First-principles data

Formula	Space group	Functional	Result
Ge4Pt2Sr3	C2/m, monoclinic	r²SCAN	E_form -0.9 eV per atom
AuGaTi6	Pm-3, cubic	r²SCAN	free-carrier plasma frequency 2.18 eV; √⟨v_F²⟩ 1.70 ×10⁵ m/s; ρλ 19.0 ×10⁻¹⁶ Ω m²